Computed values

optB88-vdW//rev-vdW-DF2 predicts that the CH3O adsorbate on the Ir(111) slab with a pre-existing adlayer of 1.9 Cp rings/nm² (in-plane cell area 1.61 nm²) (remark: the same calculation in rev-vdW-DF2 missed its lab check on clean surfaces; the layer has a lower arrangement that the search missed; the clean surface's cell may differ in width) has a change in adsorption energy relative to the clean surface (positive = weaker binding) of -0.08 eV.